compound & case & method & remark & result \\
\hline
interstitial H near the interface of Si3N4 on the polar faces of GaN & 0.0 Å into the amorphous Si3N4 from interface 2, the N face, (000-1), of GaN against Si3N4, bonded to 1 N at charge +1, bonded to 1 N at charge -1 & HSE06 & one site in one model; the defect moves or rebonds away from this site; the H stays a proton, with its electrons on the stack's own atoms; this method missed its lab check & +1/-1 trap level above the GaN valence band edge 1.99 eV; trap level (+1/-1) below E$_C$ of GaN 1.22 eV; defect level (+1/-1) above E$_V$ of a-Si$_3$N$_4$ 1.70 eV; E$_C$ − E$_t$ (+1/-1, a-Si$_3$N$_4$) 2.74 eV \\
O vacancy in the near-interface region of SiO$_2$ on polar-face GaN & depth 4.8 Å in a-SiO$_2$ from interface 2 with the N face (000$\bar{1}$) of GaN, site with 2 Si neighbours & HSE06 & one site in one model; a nearby site is lower; a lower state of another sort isn't counted; this method missed its lab check & +2/0 trap level above the GaN valence band edge 1.19 eV; trap level (+2/0) below E$_C$ of GaN 2.02 eV; defect level (+2/0) above E$_V$ of a-SiO$_2$ 2.22 eV; E$_C$ − E$_t$ (+2/0, a-SiO$_2$) 5.25 eV \\
interstitial H atom near the interface of Al$_2$O$_3$ with GaN(0001) & interface 2: amorphous Al$_2$O$_3$ on the (000$\bar{1}$) N-terminated face of GaN, site 2.0 Å into the Al$_2$O$_3$, bonded to 1 O at q = +1, to 2 Al at q = -1 & TASK & one site in one model; its depth differs with its charge; the same calculation in HSE06 missed its lab check & +1/-1 trap level above the GaN valence band edge 2.01 eV \\